DFT results

Q: What does r²SCAN+rVV10 give for the reaction B-O-H* + SiH3(NiPr2) → B-O-SiH3* + HNiPr2 (next cycle's ligand exchange; following O-H* + BCl3 → O-BCl2* + HCl and then O-BCl2* + H2O → O-BCl(OH)* + HCl and then O-BCl(OH)* + H2O → O-B(OH)2* + HCl; the grafted B is bonded to one O of the surface) on α-cristobalite SiO2(101) with 4.9 single silanols per nm² (1.63 nm² cell)?
A: The shift in the cell's dipole toward the vacuum after the step and purge of any gaseous product, referenced to the pre-step surface is -0.01 e Å.

Task: estimate the r²SCAN+rVV10 result for the reaction N2H4(g) → N2H3* + H* (dissociative adsorption; N2H3 goes to the Al atom and H to the N atom) at two bonded surface atoms (bare Al and bare N) on clean (11-20) surface of AlN (1.07 nm² cell).
Answer: μz(TS) − μz(initial surface) per cell with z pointing out of the surface 0.63 e Å and change in the cell's outward dipole with the products adsorbed, from the surface before the step 0.39 e Å

Q: What does r²SCAN+rVV10 give for the reaction SiH(NMe2)3 → SiH(NMe2)2* + NMe2* (dissociative adsorption) on bare β-Si3N4(0001) (1.50 nm² cell)?
A: The change in the cell's outward dipole with the products adsorbed, from the surface before the step is 1.31 e Å.

Q: What does r²SCAN+rVV10 give for the etch step (*Ge)3Ge(NH2) + H2O(g) → (*Ge)2Ge(NH2)(OH) + *GeH (H2O breaking the Ge-Ge back bond) on Ge(111), with one H on each top Ge atom (1.25 nm² cell)?
A: The change in the slab's outward dipole per simulation cell on going from the unreacted surface to the saddle point is 0.08 e Å, the TS Hirshfeld charge (reacting O atom) is -0.20 e, the TS Hirshfeld charge (reacting H atom) is 0.01 e and the change in outward dipole moment per cell from the initial surface to the adsorbed products is 0.01 e Å.

Task: estimate the r²SCAN+rVV10 result for the reaction Si-H* + Ta(OEt)5 → Si-Ta(OEt)4* + EtOH (ligand exchange on a hydrogen-ended surface) on hydrogen-passivated Si(100)-2×1 surface with one H bonded to each dimer Si atom (1.18 nm² cell).
Answer: shift in the cell's dipole toward the vacuum after the step and purge of any gaseous product, referenced to the pre-step surface 0.38 e Å

Task: estimate the r²SCAN+rVV10 result for the etch step (*Ge)2(*GeH)Si(OH) + H2O(g) + H2O(g) → (*Ge)(*GeH)Si(OH)2 + *GeH + H2O(g) (H2O breaking the Si-Ge back bond, with a second H2O as the proton's relay) on (100) surface of Si0.5Ge0.5 whose dimers each carry OH on silicon and H on germanium, on alternate sides of the row (at the Si that starts bonded to O at 1.66, Ge at 2.39, Ge at 2.39 and Ge at 2.46 Å, whose 2.39 Å bond breaks, 1.22 nm² cell) (remark: one random arrangement of the alloy).
Answer: change in the slab's outward dipole per simulation cell on going from the unreacted surface to the saddle point 0.37 e Å, TS Hirshfeld charge (reacting Ge atom) -0.08 e, TS Hirshfeld charge (reacting Si atom) 0.29 e and outward dipole difference per cell, μ_final − μ_initial, between the surfaces after and before the step, with any gaseous product desorbed 0.07 e Å